Simulation summary

C16H12O2Se9 (P-1), in the unit cell of C16H12O2S9 by vdW-DF3-opt2 (remark: doubtful: the cell isn't fully relaxed) → calculated E_gap 0.9 eV
fcc Ar (Fm-3m), at 4.5 GPa by DSH → calculated E_gap 14.3 eV; vs expt.: Ar (fcc, Fm-3m) at ambient pressure: band gap 14.2 eV
C20H28Br2O4 (P21/c) by rVV10 → calculated E_gap 3.7 eV
Al5Ag (P-3m1) by DFT (r2SCAN) → calculated E_gap 0.0 eV
TeAsI (C2) by HSE06+D3 → calculated E_gap 1.0 eV
Cr4BC (I422) by DFT (r2SCAN) → calculated E_gap 0.0 eV
ordered BiSe0.2S0.8 (Immm) by hybrid DFT (HSE06) → calculated E_gap 0.0 eV
Cu3CoIr4Sr8 (R3m) by PBEsol+DMFT → calculated E_gap 0.0 eV
FeOCl, free-standing 2D crystal by HSEsol (remark: not the ground state) → calculated E_gap 2.5 eV
SnSi5 (C222) by hybrid DFT (HSE06) → calculated E_gap 0.9 eV
inverse perovskite InTi3N, -1% biaxial strain parallel to (001) by hybrid DFT (HSE06) → calculated E_gap 0.0 eV
SeF6 (Im-3m), P = 6 GPa by evGW0@r2SCAN → calculated E_gap 10.6 eV
RuIrNi3Al5 (P-1), P-1 order with 67% unlike pairs by hybrid DFT (HSE06) → calculated E_gap 0.0 eV
Mn2LaSi2C (P4/mmm), ISPIN = 1 by DFT (r2SCAN) → calculated E_gap 0.0 eV
Mo2Ca3O7 (I4/mmm), in the unit cell of Ca3Mn2O7 by TASK → calculated E_gap 0.0 eV
VCsCl6 (R-3m) by hybrid DFT (HSE06) → calculated E_gap 1.9 eV